Simulation summary

Q: What does r2SCAN+rVV10 give for Ag2GaSe4Te in #1?
A: The reflectivity (450 nm) is 36 %, the reflectivity (550 nm) is 38 %, the reflectivity (633 nm) is 34 % and the reflectivity (650 nm) is 33 %.